Computed values

With ωB97X-D3(BJ), we obtain for gaseous GeMe3(StBu)⁺ (doublet, cation of: (tert-butanethiolato)trimethylgermane) a Ge-C distance (center to ligand) of 1.932 Å, a Ge-S distance of 2.365 Å, a smallest C-Ge-C angle of 114 degrees, a largest C-Ge-C angle of 117 degrees, a smallest C-Ge-S angle of 97 degrees and a largest C-Ge-S angle of 107 degrees.